Simulation summary

Compound  Case  Theory  Remark  Result
ML PtS₂ atop polar ML CuGaP₂Se₆  √3×√3/1×1 supercell, twist angle 30°, polar layer strained to match, its polarization pointing away from PtS₂, which is on its Cu-free side  optB86b-vdW  not checked against measurements; the polarity is only the starting one, as the polar layer doesn't keep both  valence band offset (PtS2's edge minus the polar layer's) -0.934 eV; valence band edge of PtS2 relative to the vacuum below the polar layer -5.939 eV; conduction band offset (PtS2's edge minus the polar layer's) 0.054 eV; conduction band edge of PtS2 relative to the vacuum below the polar layer -4.285 eV
ML ZrS₂ atop polar ML CuInP₂Se₆  √3×√3/1×1 supercell, twist angle 30°, polar layer strained to match, its polarization pointing away from ZrS₂, which is on its Cu-free side  rev-vdW-DF2 with spin-orbit coupling  not checked against measurements  valence band offset (ZrS2's edge minus the polar layer's) -0.745 eV; valence band edge of ZrS2 relative to the vacuum below the polar layer -6.113 eV; conduction band offset (ZrS2's edge minus the polar layer's) -0.594 eV; conduction band edge of ZrS2 relative to the vacuum below the polar layer -5.037 eV
monolayer boron phosphide on a polar monolayer of CuInP2Se6  2×2 on 1×1 cells, the polar layer strained to fit, the polar layer's dipole away from boron phosphide, which lies on its side without the Cu  rev-vdW-DF2 with spin-orbit coupling  not checked against measurements  valence band offset (boron phosphide's edge minus the polar layer's) 0.337 eV; valence band edge of boron phosphide relative to the vacuum below the polar layer -5.133 eV; conduction band offset (boron phosphide's edge minus the polar layer's) 0.447 eV; conduction band edge of boron phosphide relative to the vacuum below the polar layer -4.202 eV